First-principles data

| Formula | System | Method | Remark | net Bader charge of the nitrogen atom in the ground state [e] | Final-state Bader charge of N, including the core-hole charge [e] |
|---|---|---|---|---|---|
| (0001)-oriented β-Si3N4 with surface concentrations of 6.0 × 10¹⁴ NH2/cm² and 6.0 × 10¹⁴ NH/cm² | surface N atom (bonded to H and Si, and to Ga of the adsorbate; accepting an H bond from N, donating an H bond to N; level with the adsorbate-free surface's top heavy atom) beside the adsorbed product of the step N-H* + GaMe3 → N-GaMe2* + CH4, adsorption density 0.67 nm⁻² | r²SCAN on r²SCAN+rVV10 geometries | the product may have lower forms | -1.77 | -1.46 |